Within DFT-r2SCAN, the Be<sub>In</sub> defect in bixbyite indium sesquioxide (C2 In site, q = -1, off-center Be after relaxation) is found to have a distance r(Be–O) to the 4th nearest O (counting atoms neighbouring Be or its site before relaxation) of 2.91 Å, a Be–O bond-stretching force constant (4th closest O atom among the neighbours of Be and of its original site) of -1.1 eV/Å², a distance r(Be–O) to the 5th nearest O (counting atoms neighbouring Be or its site before relaxation) of 2.96 Å, a Be–O bond-stretching force constant (5th closest O atom among the neighbours of Be and of its original site) of -1.0 eV/Å², a distance r(Be–O) to the 6th nearest O (counting atoms neighbouring Be or its site before relaxation) of 3.14 Å and a Be–O bond-stretching force constant (6th closest O atom among the neighbours of Be and of its original site) of -1.0 eV/Å².
Within DFT-HSE06, the Be<sub>Ga</sub> defect in β-gallia [C2/m] (tetrahedrally coordinated Ga site, charge state -1) is found to have a nearest-neighbor Be–O distance (2 O atoms) of 1.66 Å, a Be–O bond-stretching force constant (2 nearest O neighbours) of 4.1 eV/Å², a distance between Be and its 3rd closest O neighbor of 1.68 Å, a spring constant for stretching between beryllium and the 3rd closest oxygen atom of 3.2 eV/Å², a separation between beryllium and its 4th closest neighboring oxygen atom of 1.84 Å and a bond-stretching force constant k between Be and its 4th closest O atom of -1.8 eV/Å².